Simulation summary

According to r²SCAN, Zr2S3Te (space group No. 156) (+3% biaxial strain in the (0001) plane, other dimensions held) (remark: doubtful: so small a gap may close between the k-points) has a calculated bandgap of 0.0 eV.
According to TPSS, SbNbO4 (space group No. 65) has a calculated bandgap of 0.4 eV. In the lab, SbNbO4 (Pna21) shows a band gap of 3.12 eV (powder).